DFT results

PBEsol on HSE06 geometries gives a Si vacancy with added 3 H (charge -1; 3.4 Å into the 4H-SiC from the interface at the Si face (0001) of 4H-SiC; nearest its centre are H at 1.0 Å, H at 1.0 Å and H at 1.0 Å) in a stack of SiO2 on the polar faces of 4H-SiC (remark: atoms' shifts narrowly missed their lab check; one small model of the interface) a mean initial-state C 1s core-electron binding energy shift (ΔCEBE) induced by the defect on 3 atoms lying 2.0 Å from its centre of -0.75 eV, a defect-induced initial-state C 1s core-level shift for one atom 2.3 Å from the defect center of -1.91 eV, a mean initial-state Si 2p core-electron binding energy shift (ΔCEBE) induced by the defect on 3 atoms lying 3.0 Å from its centre of -0.40 eV, a defect-induced initial-state C 1s core-level shift for one atom 3.0 Å from the defect center of -0.18 eV, a mean defect-induced chemical shift of the silicon 2p binding energy (initial state, 4 atoms, lower-valued of 2 environments at 3.1 Å from the defect centre) of -0.48 eV and a defect-induced Si 2p XPS binding energy shift in the initial-state approximation, averaged over the 2 atoms forming the higher-valued of 2 sets located 3.1 Å from the center of the defect of -0.45 eV.